Formula; Space group; System; Theory; Remark; Effective mass of electrons [m₀]
1T-HfSe2; P-3m1; +4.5% uniaxial strain along [1-100]; r²SCAN+D3(BJ); -; 0.48
HgMg2Te5Zn2; No. 160; -; DFT (LDA); -; 0.07
Bi3GaS3Te3; No. 6; -; rev-vdW-DF2; -; 0.24
beta′-MoO3; No. 14; under 3 GPa; DFT-PBEsol; doubtful; 0.59
S; No. 154; (11-20) biaxial strain, ε = +1.5%; DFT (LDA); doubtful: it relaxed to a cell whose proportions differ from the given one's by over 8%; 0.47
Zn4Cd6SeSTe8; P1; +0.5% biaxial strain in the (001) plane; DFT-r2SCAN; -; 0.10
C6H4FNO2; No. 2; under 1.5 GPa; DFT (LDA); -; 2.07
As3Ga6InP4; No. 160; -; DFT-PBEsol; -; 0.06
As3AuO6; No. 10; -; DFT-r2SCAN; doubtful: the gap is so narrow that the bands may be inverted; 0.61
AlN; No. 216; -; DFT-HSE06; -; 0.36
Se2Te4W3; No. 156; under uniaxial strain of +1.6% in the [1-100] direction; DFT-PBEsol; -; 0.43
C4H8N10O8; No. 2; under 3 GPa; r²SCAN+rVV10; doubtful; 4.04